DFT results

[WC] Bi1 O2 (No. 52), substitutional Ge on the Bi site (site 1 of 2), sublattice concentration 1/16 (remark: doubtful: it includes the strain energy of another functional's geometry): substitution energy = 0.39 eV
[HSE06] Al3 Rh1 S6 (No. 148), (11-20) facet, 6.0 Å thick film: ionisation energy = 6.64 eV